{"formula": "Pt8NiPd", "sg": "P4/m", "case": "+0.8% biaxial strain in the (001) plane", "xc": "HSE", "remark": "doubtful", "energy difference ΔE with respect to the unstrained lattice [meV/atom]": 1.615, "mean in-plane stress (negative in compression) [GPa]": 2.160}
{"formula": "LaFBr2", "sg": "P6_3/mmc, no. 194", "case": "uniaxial [11-20] strain of +1.5%", "xc": "DFT-LDA", "energy difference ΔE with respect to the unstrained lattice [meV/atom]": 1.373, "longitudinal stress in uniaxial tension (+) or compression (−) [GPa]": 1.174}
{"formula": "Sc2SbAsO6", "sg": "R3m, no. 160", "case": "+1.6% isotropic strain within the (10-10) plane", "xc": "r2SCAN-L", "energy difference ΔE with respect to the unstrained lattice [meV/atom]": 2.665, "mean in-plane stress (negative in compression) [GPa]": 2.049}
{"formula": "disilver trioxide", "sg": "Fdd2, no. 43", "case": "-1% isotropic strain within the (100) plane", "xc": "r²SCAN", "energy difference ΔE with respect to the unstrained lattice [meV/atom]": 1.383, "mean in-plane stress (negative in compression) [GPa]": -1.792}
{"formula": "zinc blende gallium(III) antimonide", "sg": "F-43m, no. 216", "case": "under biaxial strain of +3% in the (110) plane, other dimensions fixed", "xc": "PET-OMat-S+D3(BJ) (machine-learned potential)", "energy difference ΔE with respect to the unstrained lattice [meV/atom]": 18.73, "mean in-plane stress (negative in compression) [GPa]": 3.217}
{"formula": "Sn2Ge3S2Te3", "sg": "Cm, no. 8", "case": "uniaxial [100] strain of +1%", "xc": "GGA-PBEsol", "energy difference ΔE with respect to the unstrained lattice [meV/atom]": 0.332, "longitudinal stress in uniaxial tension (+) or compression (−) [GPa]": 0.418}
{"formula": "Ge3S5Se", "sg": "Cm, no. 8", "case": "+3% isotropic strain within the (001) plane", "xc": "rVV10", "energy difference ΔE with respect to the unstrained lattice [meV/atom]": 7.617, "mean in-plane stress (negative in compression) [GPa]": 1.780}
{"formula": "delta-Al3Ni2", "sg": "P-3m1, no. 164", "case": "shear strain of +1.5% between the [0001] and [11-20] directions", "xc": "MEAM (force field)", "energy difference ΔE with respect to the unstrained lattice [meV/atom]": 0.405, "τ [GPa]": 0.612}